Simulation summary

- Hf4AuC2P (P-6m2): HSE06 (remark: doubtful: it includes the strain energy of another functional's geometry) enthalpy of formation -0.99 eV atom⁻¹
- Ga3PtAg12 (Im-3m): PET-MAD-S 1.6 (machine-learned potential) enthalpy of formation 0.02 eV atom⁻¹
- NaAg2AsO4 (I-42m): r2SCAN+D3(BJ)-ATM enthalpy of formation -1.10 eV atom⁻¹
- Sn2PtSe6 (C2/m), two-dimensional crystal, 1-layer: r²SCAN (remark: doubtful: it includes the strain energy of another functional's geometry) enthalpy of formation -0.44 eV atom⁻¹
- Na3NbSe4 (I-43m): r²SCAN enthalpy of formation -1.15 eV atom⁻¹
- ordered PbS0.75Se0.25 (Pmmn): MS0 (remark: doubtful: it includes the strain energy of another functional's geometry) enthalpy of formation -0.50 eV atom⁻¹
- V3Cr6Mo3Ge4 (P1): r²SCAN enthalpy of formation -0.11 eV atom⁻¹
- Sc3Zr (P-6m2): TM (remark: doubtful: it includes the strain energy of another functional's geometry) enthalpy of formation 0.01 eV atom⁻¹
- MgAu2Ga (P6_3/mmc): LDA (remark: doubtful: it includes the strain energy of another functional's geometry) enthalpy of formation -0.44 eV atom⁻¹
- CdHgS2 (P-4m2): SCAN+rVV10 (remark: doubtful: it includes the strain energy of another functional's geometry) enthalpy of formation -0.48 eV atom⁻¹
- CsLaIn2I6 (R3): PBEsol enthalpy of formation -1.24 eV atom⁻¹
- Ta5Rh (Cmmm): r2SCAN+SOC (remark: doubtful: it includes the strain energy of another functional's geometry) enthalpy of formation -0.21 eV atom⁻¹
- Cs2N3Br (P4/mbm): r²SCAN enthalpy of formation -0.84 eV atom⁻¹
- Sc4PS2 (Cmcm): PBEsol enthalpy of formation -1.64 eV atom⁻¹
- Zr6BiSb2O6 (Fmmm): r²SCAN enthalpy of formation -2.49 eV atom⁻¹
- NiGe4 (P4/nbm): N12 (remark: doubtful: it includes the strain energy of another functional's geometry) enthalpy of formation -0.14 eV atom⁻¹
- Ti5Ga2N3 (R-3m): HSE06 enthalpy of formation -1.40 eV atom⁻¹
- BiNbO4 (Cmc21): r²SCAN enthalpy of formation -2.28 eV atom⁻¹
- HfZrTi3N5 (I4mm): HSE06 enthalpy of formation -1.77 eV atom⁻¹
- SrPd2InSi (P4/nmm): MS-B86bl (remark: doubtful: it includes the strain energy of another functional's geometry) enthalpy of formation -0.70 eV atom⁻¹
- ScIBr (P2_1/m), two-dimensional crystal, 1-layer: r²SCAN (remark: doubtful: it includes the strain energy of another functional's geometry) enthalpy of formation -1.64 eV atom⁻¹
- LaCu2GaSn (P4/nmm): PBEsol enthalpy of formation -0.50 eV atom⁻¹
- W2CoRuCu3Ni (C2/m): r2SCAN+rVV10 enthalpy of formation 0.31 eV atom⁻¹
- AuCuIn (I4/mmm): r2SCAN+SOC (remark: doubtful: it includes the strain energy of another functional's geometry) enthalpy of formation -0.16 eV atom⁻¹